First-principles data

| compound | space group | theory | result |
|---|---|---|---|
| Ag-Cu-Zn compound AgCuZn<sub>4</sub> | C2/m | GGA-PBEsol | lowest optical phonon frequency at Γ (imaginary shown as negative) 70.02 cm^-1; electron-phonon coupling strength λ 0.308; mean free path of electrons at room temperature 20.16 nm |
| NaCuHgSiSSe<sub>3</sub> | P1 | GGA-PBEsol | lowest optical phonon frequency at Γ (imaginary shown as negative) 31.61 cm^-1 |
| ordered Al<sub>0.75</sub>In<sub>0.25</sub>As | P-43m | GGA-PBEsol | lowest optical phonon frequency at Γ (imaginary shown as negative) 65.81 cm^-1; orientationally averaged electronic relative permittivity ε<sub>r</sub>,∞ 10.56; direction-averaged n(0) 3.249; n<sub>e</sub> − n<sub>o</sub> 0.000 |
| Ca3Cu2Zn2P4 | P-3m1 | r²SCAN | lowest optical phonon frequency at Γ (imaginary shown as negative) 62.51 cm^-1 |
| rubidium zinc antimonide RbZnSb | P-6m2 | PET-MAD-S 1.6 (machine-learned potential) | lowest optical phonon frequency at Γ (imaginary shown as negative) 67.57 cm^-1 |
| Ag2HgSiS3Te | Cm | r²SCAN | lowest optical phonon frequency at Γ (imaginary shown as negative) 17.51 cm^-1 |
| scandium aluminum oxide Sc<sub>3</sub>AlO<sub>6</sub> | R-3 | r²SCAN | lowest optical phonon frequency at Γ (imaginary shown as negative) 175.1 cm^-1; orientationally averaged electronic relative permittivity ε<sub>r</sub>,∞ 4.006; direction-averaged n(0) 2.002; n<sub>e</sub> − n<sub>o</sub> -0.013 |
| ordered In<sub>0.625</sub>Al<sub>0.375</sub>N | Cm | GGA-PBEsol | lowest optical phonon frequency at Γ (imaginary shown as negative) 69.69 cm^-1 |